DFT results

monoclinic HfO2 [P21/c], interstitial H next to interstitial O, in its lowest form at each charge by HSE (remark: the pair may not be bound; the supercell may bias an open shell's anisotropy; not checked against measurements) → ΔE^f (q = +2, EF = Ev, hydrostatic, ΔV/V0 = -1.5%) 163 meV, ΔE^f (q = +2, EF = Ev, hydrostatic, ΔV/V0 = +1.5%) -184 meV, change in defect formation energy at -2% biaxial strain in the (001) plane for charge state +2, with the Fermi level at the VBM 121 meV, change in defect formation energy at +2% biaxial strain in the (001) plane for charge state +2, with the Fermi level at the VBM -190 meV, strain-induced shift in formation energy for charge state q = +2 with EF at the valence band maximum, uniaxial stress along [100], ε = -1% 2 meV, strain-induced shift in formation energy for charge state q = +2 with EF at the valence band maximum, uniaxial stress along [100], ε = +1% -7 meV
alpha-GaN, gallium–nitrogen divacancy (Va_Ga–Va_N), in its lowest form at each charge by HSE (remark: not checked against measurements) → change in defect formation energy at -1.5% volumetric strain under hydrostatic deformation, charge state 0 144 meV, change in defect formation energy at +1.5% volumetric strain under hydrostatic deformation, charge state 0 -163 meV, ΔE_form (-2% biaxial strain, (001) plane, q = 0) 217 meV, ΔE_form (+2% biaxial strain, (001) plane, q = 0) -414 meV, ΔE_form (-1% strain, uniaxial stress ∥ [100], q = 0, most stable orientation) 36 meV, ΔE_form (+1% strain, uniaxial stress ∥ [100], q = 0, most stable orientation) -86 meV
4H-SiC, Si-site Co (Co_Si), in its lowest form at each charge by HSE (remark: not checked against measurements) → ΔE^f (q = -2, EF = Ev, hydrostatic, ΔV/V0 = -1.5%) 116 meV, ΔE^f (q = -2, EF = Ev, hydrostatic, ΔV/V0 = +1.5%) -117 meV, change in defect formation energy at -2% biaxial strain in the (001) plane for charge state -2, with the Fermi level at the VBM 102 meV, change in defect formation energy at +2% biaxial strain in the (001) plane for charge state -2, with the Fermi level at the VBM -480 meV, formation energy at -1% strain under [100] uniaxial stress relative to the unstrained crystal, charge state -2, energetically most favourable orientation, Fermi level at the valence band maximum -83 meV, formation energy at +1% strain under [100] uniaxial stress relative to the unstrained crystal, charge state -2, energetically most favourable orientation, Fermi level at the valence band maximum -132 meV
diamond cubic Si [Fd-3m, #227], In-H pair (In_Si–Hᵢ), in its lowest form at each charge by HSE → change in defect formation energy at -1.5% volumetric strain under hydrostatic deformation, charge state 0 172 meV, change in defect formation energy at +1.5% volumetric strain under hydrostatic deformation, charge state 0 -171 meV, change in defect formation energy at -2% biaxial strain in the (001) plane, most favorable orientation, charge state 0 248 meV, ΔE_form (-1% strain, uniaxial stress ∥ [110], q = 0, most stable orientation) 50 meV
sapphire (Al₂O₃), oxygen divacancy (Va_O–Va_O), in its lowest form at each charge by HSE (remark: not checked against measurements) → ΔE^f (q = +2, EF = Ev, hydrostatic, ΔV/V0 = -1.5%) 71 meV, ΔE^f (q = +2, EF = Ev, hydrostatic, ΔV/V0 = +1.5%) -82 meV, change in defect formation energy at -2% biaxial strain in the (001) plane for charge state +2, with the Fermi level at the VBM 196 meV, change in defect formation energy at +2% biaxial strain in the (001) plane for charge state +2, with the Fermi level at the VBM 106 meV, formation energy at -1% strain under [100] uniaxial stress relative to the unstrained crystal, charge state +2, energetically most favourable orientation, Fermi level at the valence band maximum 17 meV, formation energy at +1% strain under [100] uniaxial stress relative to the unstrained crystal, charge state +2, energetically most favourable orientation, Fermi level at the valence band maximum -4 meV